Compound	Symmetry	System	Functional	Remark	Result
Al5NP4	Imm2	+0.8% uniaxial strain parallel to [010]	GFN1-xTB (tight binding)	-	energy difference ΔE with respect to the unstrained lattice 0.388 meV/atom; uniaxial stress σ (positive in tension) 0.801 GPa
Cd2SSe	R3m	+1.5% biaxial strain in the (0001) plane	Stillinger-Weber (force field)	-	energy difference ΔE with respect to the unstrained lattice 4.498 meV/atom; mean in-plane stress σ∥ (positive = tensile) 1.796 GPa
Ti2N2O	Cmc2_1	-1% (100) biaxial strain	SevenNet-0+D3(BJ) (machine-learned potential)	-	energy difference ΔE with respect to the unstrained lattice 0.714 meV/atom; mean in-plane stress σ∥ (positive = tensile) -0.751 GPa
argutite (germania)	-	[110]–[001] shear strain: +1.12%	GGA-PBEsol	-	energy difference ΔE with respect to the unstrained lattice 0.513 meV/atom; shearing stress (τ) 1.588 GPa
anti-CdCl2-type caesium oxide	R-3m	+1% (0001) biaxial strain	PET-OMat-S (machine-learned potential)	-	energy difference ΔE with respect to the unstrained lattice 0.510 meV/atom; mean in-plane stress σ∥ (positive = tensile) 0.222 GPa
Pb2ZrSnSe6	Cm	+2.25% shear strain between [100] and [010]	PET-OMat-S (machine-learned potential)	-	energy difference ΔE with respect to the unstrained lattice 0.531 meV/atom; shearing stress (τ) 0.220 GPa
calcium carbonate (CaCO3)	Pnma	+1.6% (001) biaxial strain	SevenNet-0+D3(BJ) (machine-learned potential)	-	energy difference ΔE with respect to the unstrained lattice 1.482 meV/atom; mean in-plane stress σ∥ (positive = tensile) 1.187 GPa
SrHfCu8Ge2	Cmmm	-2.4% (010) biaxial strain	GGA-PBEsol	doubtful	energy difference ΔE with respect to the unstrained lattice 13.26 meV/atom
ordered Mg0.5Zn0.5O	P3m1	+2% (0001) biaxial strain	PET-OMat-S (machine-learned potential)	-	energy difference ΔE with respect to the unstrained lattice 5.576 meV/atom; mean in-plane stress σ∥ (positive = tensile) 3.498 GPa
aluminum arsenide (AlAs)	-	ε = -3% along [111], all other strain components zero	MACE-MPA-0 (machine-learned potential)	-	energy difference ΔE with respect to the unstrained lattice 10.14 meV/atom; uniaxial stress σ (positive in tension) -4.669 GPa
2H-silicon carbide	P6_3mc	+1% (0001) biaxial strain	PET-OMat-S+D3(BJ) (machine-learned potential)	-	energy difference ΔE with respect to the unstrained lattice 3.843 meV/atom; mean in-plane stress σ∥ (positive = tensile) 5.832 GPa
YBaCuFeO5	P4mm	ε_biax = -1.5% in the (001) plane, all other strains zero	PET-OMat-S (machine-learned potential)	-	energy difference ΔE with respect to the unstrained lattice 7.359 meV/atom; mean in-plane stress σ∥ (positive = tensile) -6.042 GPa
Cu4In3AlO8	P2/m	+1% uniaxial strain parallel to [001]	PET-OMAD-S (machine-learned potential)	-	energy difference ΔE with respect to the unstrained lattice 0.957 meV/atom; uniaxial stress σ (positive in tension) 2.449 GPa
CoNiSi4	C2/m	+1.5% biaxial strain in the (001) plane, other dimensions held	GGA-PBEsol	doubtful	energy difference ΔE with respect to the unstrained lattice 7.015 meV/atom
PtSn4	Ccce	+0.75% (001) biaxial strain	MACE-MPA-0 (machine-learned potential)	-	energy difference ΔE with respect to the unstrained lattice 0.898 meV/atom; mean in-plane stress σ∥ (positive = tensile) 0.756 GPa
La2Ti2O7	Cmc21	-1% biaxial strain in the (010) plane	SevenNet-l3i5+D3(BJ) (machine-learned potential)	-	energy difference ΔE with respect to the unstrained lattice 2.721 meV/atom; mean in-plane stress σ∥ (positive = tensile) -3.530 GPa
ordered PbS0.5Se0.5	R-3m	+1.5% uniaxial strain parallel to [0001]	MACE-MPA-0 (machine-learned potential)	-	energy difference ΔE with respect to the unstrained lattice 0.810 meV/atom; uniaxial stress σ (positive in tension) 0.609 GPa
Ga4P2AsSb	Amm2	ε = +3% along [100], all other strain components zero	GGA-PBE	-	energy difference ΔE with respect to the unstrained lattice 7.539 meV/atom; uniaxial stress σ (positive in tension) 3.269 GPa
AuIn2Sn2Sb	R3m	+1.2% biaxial strain in the (0001) plane	rev-vdW-DF2	doubtful	energy difference ΔE with respect to the unstrained lattice 1.253 meV/atom
ZrSiTe	P4/nmm	-0.5% biaxial strain in the (100) plane	PET-OMat-S+D3(BJ) (machine-learned potential)	-	energy difference ΔE with respect to the unstrained lattice 0.597 meV/atom; mean in-plane stress σ∥ (positive = tensile) -0.965 GPa
TiVO4	-	atomically thin sheet, in-plane strain: +1.6%, biaxial	SevenNet-0 (machine-learned potential)	-	energy difference ΔE with respect to the unstrained lattice 5.945 meV/atom; average in-plane stress (tensile positive) 2.243 N/m
ordered Cd0.5Zn0.5O	Pmc2_1	+2.25% (010) biaxial strain	GGA-PBEsol	-	energy difference ΔE with respect to the unstrained lattice 4.999 meV/atom; mean in-plane stress σ∥ (positive = tensile) 2.741 GPa
InGaSSe	-	atomically thin sheet, in-plane strain: -1.5%, biaxial	GGA-PBEsol	-	energy difference ΔE with respect to the unstrained lattice 3.676 meV/atom; average in-plane stress (tensile positive) -1.334 N/m
ordered Hf0.25Zr0.75O2	Pmm2	+3% (001) biaxial strain	PET-MAD-S 1.6 (machine-learned potential)	-	energy difference ΔE with respect to the unstrained lattice 34.59 meV/atom; mean in-plane stress σ∥ (positive = tensile) 15.65 GPa